Calculated properties

| Crystal | System | Method | Remark | Result |
|---|---|---|---|---|
| an isolated pair of neutral C and P atoms | lowest electronic state found, head-on collision, by centre-of-mass energy | scalar-relativistic ωB97M-V | not checked against measurements | classical turning point at 1000 eV 0.2961 Å; classical turning point at 3000 eV 0.1668 Å |
| H interstitial near where Al₂O₃ meets the (0001) face of GaN | 5.1 Å into the GaN from interface 2, the N face, (000-1), of GaN against Al2O3, bonded to 1 N at charge +1, bonded to 3 Ga at charge -1, Fermi level at the VBM of GaN, against H2 molecules | HISS | one site in one model; not checked against measurements | formation energy of the defect with charge q = +1 -1.49 eV; formation energy of the defect with charge q = 0 3.13 eV; formation energy of the defect with charge q = -1 5.48 eV |